formula; space group; system; theory; V/N [Å³ per atom]
orthorhombic niobium nickel telluride (NbNi2Te2); Pnma; -; r2SCAN+rVV10; 19.9
Ti2Mo2Al; R-3m; -; r2SCAN; 16.0
triclinic (CH4)3(S6); P1; spin-unpolarized; r2SCAN+rVV10; 13.3
Ho2CoGe6; Cmce; -; r2SCAN; 18.6